DFT results

When the (100) surface plane of AlVMoO$_7$ [No. 62] (top layer O, then MoO$_2$, from the bulk band edges) is calculated with DFT-r2SCAN, the electron affinity χ is 6.38 eV. We ran DFT-HSE06 on the (0001) surface plane of C40 chromium disilicide [No. 180] (top layer CrSi$_2$, then CrSi$_2$, from the bulk band edges) and found that its electron affinity χ is 2.78 eV. When the (100) surface plane of tetragonal cesium bifluoride (top layer F, then CsH, from the bulk band edges) is calculated with DFT-r2SCAN, the electron affinity χ is 0.55 eV. When the (10$\bar{1}$1) surface plane of paraelectric hexagonal yttrium manganite [No. 194] (top layer a half layer of Y, then 2 O, from the bulk band edges) is calculated with DFT-HSE06, the electron affinity χ is 2.26 eV.